[HSEsol] monoclinic As4Ga3In3Sb2 (Pm), neutral In on the Ga site (site 2 of 3), 24-atom cell: calculated HOMO-LUMO gap = 0.069 eV
[PET-OMat-S (machine-learned potential)] tetragonal C2MnRuY (I-4m2), neutral Y vacancy, 25-atom cell, from the pure elements: ΔE_f = 2.8 eV
[r²SCAN] NiPt5, (010) surface slab, about 12 Å thick, with Cu for the outermost Pt (remark: doubtful): average DOS within approximately ±0.2 eV of the Fermi level = 0.885 states/eV per atom
[PBEsol+U] cubic NpO2 (neptunium dioxide) (Fm-3m), (110) slab, 5.6 Å film (remark: doubtful: it includes the strain energy of another functional's geometry): surface formation energy = 1.6 J m⁻²
[HSE] tetragonal CoCu2Sc3(101) (P4/mmm), 9.0 Å film: calculated VBM–CBM gap = 0.0 eV
[HSE] Ca3InNSb2 (Immm), Ge substituting for Sb, 1 in 10: substitution energy E_sub = 1.8 eV
[r²SCAN] monoclinic Ni4Pt5(001) (C2/m), 15.1 Å film: average DOS within approximately ±0.2 eV of the Fermi level = 1.061 states/eV per atom, spin polarization near E_F = -51.93 %, maximum atom-resolved spin moment = 1.014 μB
[r2SCAN+D3(BJ)] monoclinic Br2ClY (C2/m): bulk modulus K = 11 GPa
[r2SCAN+SOC] monoclinic AlSbTi4 (C2/m): average DOS within approximately ±0.2 eV of the Fermi level = 0.822 states/eV per atom
[GGA-PBEsol] trigonal In7Mg2 (P-31m): lowest zone-center optical phonon frequency (negative if imaginary) = 33.33 1/cm
[r²SCAN] trigonal C3Nb2Ta3Ti (P3m1), neutral Ti vacancy, 36-atom cell: mean outward relaxation of the nearest neighbours around the defect = 0.084 angstrom, maximum host-atom displacement = 0.097 angstrom
[PET-MAD-S 1.6 (machine-learned potential)] tetragonal SbZn2Zr (I-4m2): G_VRH = 58.25 GPa, Young's modulus E in the Hill approximation = 144.8 GPa, single-crystal elastic constant C11 = 150.0 GPa, single-crystal elastic constant C12 = 79.96 GPa, single-crystal elastic constant C13 = 50.79 GPa, single-crystal elastic constant C33 = 183.0 GPa
[CHGNet 0.3.0 (machine-learned potential)] Na2LiMoO3F3 (R3): single-crystal elastic constant C44 = 15.56 GPa, isotropic Poisson ratio (VRH) = 0.323, polycrystalline longitudinal sound velocity = 4.353 km s⁻¹, v_t (polycrystal) = 2.225 km s⁻¹, elastic-constant Debye temperature T_D = 315.4 K
[r²SCAN] PuRh3 (Pm-3m), (111) surface, 6.8 Å film (remark: doubtful): average DOS within approximately ±0.2 eV of the Fermi level = 2.340 states/eV per atom
[HSEsol] hexagonal Ca2Ga6La(10-10) (P6/mmm), 12.7 Å film (remark: doubtful: it includes the strain energy of another functional's geometry): surface formation energy = 1.3 J m⁻²
[AM05] tetragonal Te4Zr5 (I4/m): average DOS within approximately ±0.4 eV of the Fermi level = 0.682 states/eV per atom
[HSE] trigonal C2N3Ta4W (P3m1), neutral N on the C site (next to 6 Ta), 40-atom cell: average DOS within approximately ±0.4 eV of the Fermi level = 0.205 states/eV per atom
[optB88-vdW] orthorhombic NSc2Zn(001) (Cmcm), 4.4 Å film (remark: doubtful: it includes the strain energy of another functional's geometry): surface formation energy = 1.6 J m⁻²
[MACE-MPA-0 (machine-learned potential)] hexagonal Ca3N (P63/mcm), N-site O, 1 in 6: substitution energy E_sub = -3.6 eV
[GGA-PBEsol] hexagonal BiPt2Sb (P-6m2), neutral Sb vacancy, 32-atom cell, from the pure elements: ΔE_f = 2.0 eV
[LDA] tetragonal AgLaNiSi2(100) (P4/nmm), 8.3 Å film: workfunction = 4.1 eV
[optPBE-vdW] rhombohedral Fe4Mn (R-3m): average DOS within approximately ±0.2 eV of the Fermi level = 1.069 states/eV per atom, spin polarization near E_F = 42.82 %, maximum atom-resolved spin moment = 1.990 μB
[HSE] rhombohedral Cu2PtRh(11-20) (R3m), 5.3 Å film (remark: doubtful: it includes the strain energy of another functional's geometry): surface formation energy = 2.0 J m⁻²
[GGA-PBEsol] Au12Ag3Zn (P4/mmm), neutral Au vacancy (site 1 of 5), 32-atom cell: average DOS within approximately ±0.4 eV of the Fermi level = 0.294 states/eV per atom
[HSE] tetragonal P2Ru2Sr (I4/mmm), Ru-site Ir, 1 in 10: average DOS within approximately ±0.4 eV of the Fermi level = 0.229 states/eV per atom
[r²SCAN] HfCuZn (P-6m2), neutral Cu-on-Hf antisite, 36-atom cell, from the pure elements: ΔE_f = 1.3 eV
[LDA] rhombohedral Ga7Te10 (R32), Ga-site Au (site 1 of 3), 1 in 14: maximum atom-resolved spin moment = 0.000 μB
[GAM] cubic Fr2Se (Fm-3m): bulk modulus K = 11 GPa
[LDA] pyrite-type tin dioxide (Pa-3), O-site Si, 1 in 16 (remark: doubtful: it includes the strain energy of another functional's geometry): substitution energy E_sub = 6.1 eV
[rev-vdW-DF2] hexagonal NiPV (P-62m), Ni-site Cu, 1 in 9 (remark: doubtful: the average over energy may be far from the value at the Fermi level itself, and can even change the other way): average DOS within approximately ±0.4 eV of the Fermi level = 0.926 states/eV per atom
[BLYP] tetragonal Pb2SeTe(100) (I41/amd), 12.6 Å film: ionization potential = 4.2 eV
[HSE] Al3As2Sb (Pmn21): calculated minimum direct energy gap = 1.291 eV